{"compound": "Ca2IrC", "space_group": "P4/mmm, tetragonal", "method": "r2SCAN", "density of states at the Fermi level [per eV per atom]": 0.44}